Calculated properties

- molybdenum rhenium selenide MoReSe4, ultrathin sheet, keeping the MoReS4 lattice: DFT (LDA) WF 4.42 eV
- tungsten chromium oxide WCrO6 [P4/mmm]: PET-MAD-S 1.6 (machine-learned potential) volume 12.7 Å³ per atom
- Cd2Zn3S3Se2 [R3m], +0.8% (0001) biaxial strain: DFT (LDA) electron band mass 0.11 m0
- BaCrSb2 [I4/mmm]: DFT (PBE) (remark: not the ground state) ρ 5.756 g/cm3, average nearest-neighbor distance 3.079 Å, lattice parameter along the a axis 4.547 Å, c-axis length 24.16 Å, average Cr-site bond length (4 nearest neighbors) 2.762 Å